DFT results

CoSbS3 in Pnma, orthorhombic
functional: DFT-r2SCAN
elastic stiffness C11: 64.7 GPa
elastic stiffness C12: 37.5 GPa
elastic stiffness C13: 28.4 GPa
elastic stiffness C22: 165 GPa
elastic stiffness C23: 26.1 GPa
elastic stiffness C33: 67.1 GPa

NaBa6 in P-1, triclinic
functional: DFT-r2SCAN
E_form: 0.0 eV atom⁻¹

AgMo(SO4)2 in C2/m, monoclinic
functional: r²SCAN+U
modulus of rigidity (G): 21.2 GPa
elastic modulus (E): 54.7 GPa
lateral contraction ratio ν: 0.29
density: 4.09 g/cm³
inverse volume compressibility: 31.2 GPa
universal anisotropy: 2.2

CeScI6 in P-31m, trigonal
functional: r²SCAN+rVV10
distance to the convex hull: 74 meV per atom
atomisation energy per atom: 3.64 eV atom⁻¹
density: 4.53 g/cm³
formation enthalpy with spin-orbit coupling: -1.459 eV atom⁻¹

β-quartz-type ferric orthophosphate
functional: r²SCAN+U
Fe 3d orbital occupancy per atom: 5.7
barycentre of the filled part of the Fe 3d band referenced to the valence band edge Ev: -5.28 eV
P 3p orbital occupancy per atom: 1.0
barycentre of the filled part of the P 3p band referenced to the valence band edge Ev: -5.04 eV
O 2p orbital occupancy per atom: 5.1
barycentre of the filled part of the O 2p band referenced to the valence band edge Ev: -2.79 eV

Ti5PdZn4 in Pmmm, orthorhombic
functional: DFT-r2SCAN
elastic stiffness C44: 98.7 GPa
elastic stiffness C55: 38.0 GPa
elastic stiffness C66: 102 GPa

La2Pt4Ga5 in Fmmm, orthorhombic
functional: DFT-r2SCAN
free-carrier plasma energy without interband screening: 3.85 eV
minimum unscreened plasma energy over polarizations: 2.77 eV
energy of the lowest plasmon mode: 14.29 eV
opaque-surface solar absorptance α_sol: 43 %
T_lum (film thickness 10 nm): 28 %
spectral width of the indefinite-permittivity range: 0.00 eV

ZnSc4Se3 in Cmmm, orthorhombic
functional: DFT-r2SCAN
elastic stiffness C11: 140 GPa
elastic stiffness C12: 30.7 GPa
elastic stiffness C13: 76.8 GPa
elastic stiffness C22: 167 GPa
elastic stiffness C23: 27.3 GPa
elastic stiffness C33: 142 GPa

SrAg(SO4)2 in P-1
functional: DFT-r2SCAN
splitting between the top valence band and the next same-spin band: 0.04 eV

NaAg3HfSe4 in P-43m, cubic
functional: r²SCAN+rVV10
distance to the convex hull: 71 meV per atom
atomisation energy per atom: 3.88 eV atom⁻¹
density: 5.70 g/cm³
formation enthalpy with spin-orbit coupling: -0.757 eV atom⁻¹

Cs2Rb3UO6 in C2/m, monoclinic
functional: r²SCAN shifted to the HSE06 gap
nb(589 nm): 1.79
na(589 nm): 1.80
refractive index at 589 nm normal to the ab plane: 2.26

Cu2MnTi3S8 in R-3m, rhombohedral
functional: DFT-r2SCAN
E_form: -1.2 eV atom⁻¹

Ti2Pd5Pt5 in C2/m, monoclinic
functional: DFT-r2SCAN
Bader partial charge averaged over Ti sites: 1.67 e
Bader partial charge averaged over Pd sites: -0.14 e
Bader partial charge averaged over Pt sites: -0.53 e

SrCaCuF6 in C2/c, monoclinic
functional: r²SCAN+U
E_form: -3.4 eV atom⁻¹

Pt2HfIn in P63/mmc, hexagonal
functional: DFT-r2SCAN
Pt–In nearest-neighbor distance: 2.69 angstrom
Pt–Hf nearest-neighbor distance: 2.92 angstrom

Mn6Ge2CN in P-4m2, tetragonal
functional: DFT-r2SCAN
density of states at the Fermi level: 0.35 per eV per atom